r2SCAN with HSE06 band edges gives a Li_Sr center in Sr6Y2Ga4O15 (#5) (2a (0, 0, 0), allowed μ_i giving the lowest defect ΔH_f) (remark: further charges may be stable) a formation energy with Fermi level at valence band top (charge +1) of 2.03 eV, a formation energy with Fermi level at valence band top (charge 0) of 1.82 eV and a formation energy with Fermi level at valence band top (charge -1) of 3.15 eV.

r2SCAN with HSE06 band edges gives a V_O center in Ba4B2ON4 (#64) (at the defect's most favorable μ limit) (remark: further charges may be stable) a formation energy with Fermi level at valence band top (charge +2) of -4.12 eV, a formation energy with Fermi level at valence band top (charge +1) of -2.28 eV and a formation energy with Fermi level at valence band top (charge 0) of 0.94 eV.

r2SCAN with HSE06 band edges predicts that interstitial C in WO3 (P21/c) (in the growth that favours it most) (remark: further charges may be stable) has a formation energy with Fermi level at valence band top (charge +4) of -8.84 eV.

r2SCAN with HSE06 band edges predicts that a Si_As center in Ca5Ga2As6 (#55) (4h position, fractional coordinates 0.02, 0.41, 0.5, optimal growth conditions for forming this defect) (remark: further charges may be stable) has a formation energy with Fermi level at valence band top (charge +1) of 0.98 eV, a formation energy with Fermi level at valence band top (charge 0) of 0.97 eV and a formation energy with Fermi level at valence band top (charge -1) of 1.44 eV.

r2SCAN with HSE06 band edges predicts that a V_N center in Zn4P6N12S (#217) (at the chemical potentials of the host's decomposition phases) (remark: further charges may be stable) has a formation energy with Fermi level at valence band top (charge +3) of -0.64 eV, a formation energy with Fermi level at valence band top (charge +1) of 0.04 eV, a formation energy with Fermi level at valence band top (charge 0) of 3.14 eV, a formation energy with Fermi level at valence band top (charge -1) of 6.19 eV, a formation energy with Fermi level at valence band top (charge -2) of 11.63 eV and a formation energy with Fermi level at valence band top (charge -3) of 17.39 eV.

r2SCAN+rVV10 with HSE06 band edges gives a V_Br center in potassium hexabromoselenate (K2SeBr6) (#128) (Wyck. 8h, x/a = 0.21, y/b = 0.3, z/c = 0, μ_i fixed by equilibrium with the decomposition phases) a formation energy with Fermi level at valence band top (charge +1) of -0.42 eV, a formation energy with Fermi level at valence band top (charge 0) of 0.81 eV and a formation energy with Fermi level at valence band top (charge -1) of 2.48 eV.

r2SCAN with HSE06 band edges gives a Ho_Y center in Y2ScN3 (#164) (at the defect's most favorable μ limit) a formation energy with Fermi level at valence band top (charge 0) of 0.05 eV.

r2SCAN+rVV10 with HSE06 band edges gives a V_Cu center in AgCuZnSnTe4 (#82) (at the defect's most favorable μ limit) a formation energy with Fermi level at valence band top (charge 0) of 0.44 eV and a formation energy with Fermi level at valence band top (charge -1) of 0.49 eV.

r2SCAN+rVV10 with HSE06 band edges predicts that Ti on Sn's site in TiSnO3 (P21/m) (in the growth that favours it most) has a formation energy with Fermi level at valence band top (charge 0) of 3.02 eV, a formation energy with Fermi level at valence band top (charge -1) of 5.79 eV, a formation energy with Fermi level at valence band top (charge -2) of 8.03 eV and a formation energy with Fermi level at valence band top (charge -3) of 10.61 eV.

r2SCAN with HSE06 band edges gives a Zn_S center in ordered Mg0.5Zn0.5S (#26) (2a (0, 0.17, 0.39), allowed μ_i giving the lowest defect ΔH_f) (remark: further charges may be stable) a formation energy with Fermi level at valence band top (charge +2) of -1.07 eV, a formation energy with Fermi level at valence band top (charge +1) of 0.93 eV, a formation energy with Fermi level at valence band top (charge 0) of 3.49 eV, a formation energy with Fermi level at valence band top (charge -1) of 6.85 eV and a formation energy with Fermi level at valence band top (charge -2) of 10.90 eV.

r2SCAN with HSE06 band edges gives a H_i center in ordered Hf0.5Ti0.5O2 (#2) (at the defect's most favorable μ limit) (remark: further charges may be stable) a formation energy with Fermi level at valence band top (charge +1) of -2.24 eV and a formation energy with Fermi level at valence band top (charge 0) of 1.80 eV.

r2SCAN with HSE06 band edges gives a V_Se center in Cu2CdSiSeS3 (#8) (at the defect's most favorable μ limit) a formation energy with Fermi level at valence band top (charge +2) of 1.08 eV, a formation energy with Fermi level at valence band top (charge +1) of 2.04 eV, a formation energy with Fermi level at valence band top (charge 0) of 1.79 eV, a formation energy with Fermi level at valence band top (charge -1) of 3.65 eV and a formation energy with Fermi level at valence band top (charge -2) of 5.78 eV.